DFT results

MoCr4 (100) (No. 87) (9.7 Å film) was studied in HSE06 (remark: doubtful: it includes the strain energy of another functional's geometry), where its γ_surf equals 3.6 J/m². Within r²SCAN, Y3Ni (100) (No. 62) (10.2 Å film) (remark: doubtful: it includes the strain energy of another functional's geometry) is found to have a γ_surf of 1.2 J/m². BeCdSn2As4 (100) (No. 82) (14.5 Å film) was studied in r²SCAN, where its γ_surf equals 0.8 J/m². Within PBEsol, AgCu4Zn5 (110) (No. 123) (8.1 Å film) is found to have a γ_surf of 1.4 J/m². Hf2ZrN2 (11-20) (No. 160) (8.0 Å film) was studied in r²SCAN, where its γ_surf equals 2.4 J/m². OsBiSe (010) (No. 14) (6.4 Å film) was studied in PBEsol, where its γ_surf equals 1.0 J/m². Cs2MgSnTe4 (100) (No. 121) (4.5 Å film) was studied in PBEsol+D3(BJ) (remark: doubtful: it includes the strain energy of another functional's geometry), where its γ_surf equals 0.4 J/m². Within HISS+SOC, TiTe (110) (No. 62) (9.7 Å film) (remark: doubtful: it includes the strain energy of another functional's geometry) is found to have a γ_surf of 1.0 J/m². Zr5In (100) (No. 65) (6.6 Å film) was studied in MACE-MPA-0 (machine-learned potential), where its γ_surf equals 1.4 J/m². Within PBEsol, Mg5AgIn4 (110) (No. 123) (9.2 Å film) is found to have a γ_surf of 0.7 J/m². NbRu5 (100) (No. 65) (7.6 Å film) was studied in optB86b-vdW (remark: doubtful: it includes the strain energy of another functional's geometry), where its γ_surf equals 3.3 J/m². Y2NBi (100) (No. 129) (4.5 Å film) was studied in HSEsol (remark: doubtful: it includes the strain energy of another functional's geometry), where its γ_surf equals 1.0 J/m². Al4NP3 (11-20) (No. 160) (9.2 Å film) was studied in BEEF-vdW (remark: doubtful: it includes the strain energy of another functional's geometry), where its γ_surf equals 0.6 J/m². Within HSE06, CaPb4S5 (100) (No. 71) (8.3 Å film) (remark: doubtful: it includes the strain energy of another functional's geometry) is found to have a γ_surf of 0.4 J/m². The (100) surface of ZnIn2SnSb4 (I-42m) (12.8 Å film) was studied in r²SCAN, where its γ_surf equals 0.7 J/m². Within MACE-MPA-0+D3(BJ) (machine-learned potential), KLiO (001) (No. 64) (12.8 Å film) is found to have a γ_surf of 1.1 J/m². Within PBEsol, the (101) surface of PtAl4Ge (P4/mmm) (13.8 Å film) is found to have a γ_surf of 1.0 J/m². Within r²SCAN, BaPbHgO2Br2 (010) (No. 8) (6.2 Å film) is found to have a γ_surf of 0.4 J/m². Within EAM (force field), the (100) surface of AgCu9 (Cmmm) (7.3 Å film) is found to have a γ_surf of 1.3 J/m². Within r²SCAN, CaMg3Cu3 (0001) (No. 176) (10.6 Å film) is found to have a γ_surf of 0.9 J/m². Within BLYP, the (001) surface of LaBiO4 (C2/c) (10.3 Å film) (remark: doubtful: it includes the strain energy of another functional's geometry) is found to have a γ_surf of 0.7 J/m². Y2AgSe (110) (No. 63) (11.7 Å film) was studied in HSEsol (remark: doubtful: it includes the strain energy of another functional's geometry), where its γ_surf equals 1.2 J/m². PdGeBi (100) (No. 12) (17.5 Å film) was studied in TM (remark: doubtful: it includes the strain energy of another functional's geometry), where its γ_surf equals 0.6 J/m². Ca2Zn2SiGe (11-20) (No. 187) (6.3 Å film) was studied in r²SCAN, where its γ_surf equals 1.3 J/m².